Computed values

* (OH + H)/Si(100)-(2×1) (one pair per dimer, all OH on one side of the row), surface Si atom (bonded to 2 Si, and to N and F of the adsorbate; 2.9 Å below the adsorbate-free surface's top heavy atom) beside reacted NF3 (split into N (on Si) and 3 × F (on Si)), coverage 0.85 × 10¹⁴ cm⁻²: r2SCAN ΔSCF on r2SCAN+rVV10 geometries (remark: other products may be lower) core-level Si 2p3/2 binding energy (from the vacuum level of the adsorbate-free surface, calibrated to one measured line) 105.79 eV, core-level Si 2p3/2 binding-energy shift (relative to the substrate's own line) 2.22 eV, initial-state part of the Si 2p3/2 shift (relative to the substrate's own line) 1.76 eV, final-state (screening) part of the Si 2p3/2 shift (relative to the substrate's own line) 0.46 eV
* surface of dried amorphous SiO2, with exposed Si atoms under strain and 1.4 free OH per square nanometre, surface Si atom (bonded to 3 O, and to O of the adsorbate; 1.6 Å below the adsorbate-free surface's top heavy atom) beside reacted Hf(OMe)4 (split into C3H9HfO3 (on O and Si) and CH3O (on Si)), coverage 0.69 × 10¹⁴ cm⁻²: r2SCAN ΔSCF on r2SCAN+rVV10 geometries (remark: its lab check passed, but had no case like this; one small patch, and a learned potential made the glass; the surface is metastable, as it has a lower form; other products may be lower) core-level Si 2p3/2 binding energy (from the vacuum level of the adsorbate-free surface, calibrated to one measured line) 109.66 eV, core-level Si 2p3/2 binding-energy shift (relative to the substrate's own line) 0.85 eV, initial-state part of the Si 2p3/2 shift (relative to the substrate's own line) 0.95 eV, final-state (screening) part of the Si 2p3/2 shift (relative to the substrate's own line) -0.10 eV